{"compound": "SiCl2Br + Br channel of gas-phase SiCl2Br2 dissociation", "method": "ωB97M-V//ωB97X-D3(BJ)", "remark": "not checked against measurements", "bond dissociation energy (BDE) at 0 K [eV]": 3.85}